Calculated properties

zincblende GaAs in F4̄3m, Au-for-Ga substitution, charge 0, spin 1, about C3v symmetry, nucleus: As with 3 Ga at 2.43 to 2.46 Å and 1 Au at 2.53 Å, 2.53 Å from the atom with the most spin, mean of 3 alike
functional: PBEsol on HSE06 geometries
remark: the ground state is unsure; sensitive to the k-mesh
net spin on the atom (in its Voronoi cell): 0.195 electrons

TiC in Fm-3m, Cd migration by the interstitial mechanism
functional: r2SCAN
remark: not checked against measurements
migration barrier (in all three dimensions): 4.25 eV
solution energy at the highest saddle (against bulk Cd): 12.82 eV
energy of the true interstitial above the lowest form, where it takes a host atom's site: 3.30 eV
migration barrier as a true interstitial, never resting on a host atom's site: 1.14 eV

InGaZnO₄ in P2/m, Ga vacancy defect neighboring a W-for-In substitution, ordered-cation cell, In site, coordination number 6 (O), d_avg = 2.19 Å, M = 0 μB (q = 0), M = 1 μB (q = -1), metastable at q = 0
functional: HISS
remark: the same atoms are lower as another defect; such barriers missed their lab check, and real ones can be far lower
classical capture barrier from the configuration-coordinate curves (electron capture at charge 0): 0.03 eV
Marcus capture barrier (electron capture at charge 0): 0.03 eV
classical capture barrier from the configuration-coordinate curves (hole capture at charge -1): 1.07 eV
Marcus capture barrier (hole capture at charge -1): 0.81 eV

ZrSiO₄ in I4₁/amd, Ta interstitial defect
functional: DD-RSH-CAM
remark: a lower state may be missing; spin-orbit coupling matters here, and is left out; less sure for a partly filled d or f shell; a charge may not be stable; the carriers may be the host's own; this method missed its lab check
transition level above valence band (-3/-5): 7.85 eV
transition level below conduction band (-3/-5): 0.15 eV

gaseous Pt(CO)2(NMe3), name: dicarbonyl(trimethylamine)platinum
functional: binary-encounter-Bethe (BEB) theory on G0W0 levels//ωB97X-D3(BJ)
remark: not checked against measurements
peak total electron-impact ionization cross section: 25.4 Å²
electron energy at the peak of the ionization cross section: 78 eV

acetylacetone (enol) adsorbed on fluorinated MgO(111), with 13.1 bridging F per nm², coverage 1.09 per nm², intact
functional: r²SCAN+rVV10
net Bader charge on the adsorbate: 0.02 e
vacuum level shift on adsorption: -0.25 eV

A-type La₂O₃, O vacancy defect neighboring a Si-for-La substitution, charge +1, at a 4-fold site of O, C1 but nearly Cs symmetry, local vibrational mode: the highest of 3
functional: RPBE at r²SCAN's lattice
remark: its lab check passed, but had no case like this
harmonic wavenumber: 656 cm-1

ordered Hf₀.₅Zr₀.₅O₂ in Pc, Hf vacancy defect, M_tot = 1 μ_B at q = -1, M_tot = 0 μ_B at q = -2
functional: DD-r²SCAN
transition level above valence band (-1/-2): 2.25 eV
transition level below conduction band (-1/-2): 4.09 eV

wurtzite GaN in P63mc, Ce on Ga's site, charge +1
functional: HSE06 (partly with r²SCAN force constants) + T-matrix
remark: not checked against measurements; the defect's scattering is probably a little low; a charged defect's resonance can depend on the cell's size
lowest resonant phonon-scattering frequency (sharp or broad, from the scattering phase shifts): 2.4 THz

β-Si₃N₄(0001) surface with 6.0 NH₂ and 6.0 NH groups per nm², surface N atom (bonded to H and Si, and to Si of the adsorbate; donating an H bond to N; level with the adsorbate-free surface's top heavy atom) beside the adsorbed product of the step N-SiCl3* + N2H4 → N-SiCl2(NHNH2)* + HCl (earlier: SiCl4 binds at N-H and loses Cl as HCl), surface coverage 0.67 nm⁻²
functional: PBEsol ΔSCF on r²SCAN+rVV10 geometries
remark: its lab check passed, but had no case like this; the product may have lower forms
core-level N 1s binding energy (from the vacuum level of the adsorbate-free surface, calibrated to one measured line): 401.68 eV
core-level N 1s binding-energy shift (relative to the substrate's own line): 1.13 eV

amorphous In-Ga-O with In:Ga = 1:5, O atom (bonded to 2 In and 2 Ga; 3.05 Å from the defect) at interstitial H (charge -1; as a hydroxyl; nearest metals Ga at 2.4 Å, Ga at 2.7 Å, In at 2.7 Å, Ga at 2.8 Å and In at 3.2 Å)
functional: HSE06 on r²SCAN geometries
remark: such values missed their lab check; a learned potential made the glass; it may ionize in a larger cell; metals trap two of the electrons, and in HSE06 such forms are almost never as stable as charge +1
quadrupole coupling C_Q of ¹⁷O: 3.00 MHz

α-cristobalite SiO2(101) with 4.9 Cl per nm², O atom (in O3; bonded to 2 O) of reacted O3 (turned into ClO3 (with Cl from the slab, on Si)), coverage 0.61 per nm²
functional: r²SCAN ΔSCF on r²SCAN+rVV10 geometries
remark: not checked against measurements; other products may be lower; less sure, as electrons probably drifted into a level that the hole pulls down
core-level O 1s binding-energy shift (relative to O bonded to 2 O in gaseous O3): -5.55 eV
final-state (screening) part of the O 1s shift (relative to O bonded to 2 O in gaseous O3): -2.69 eV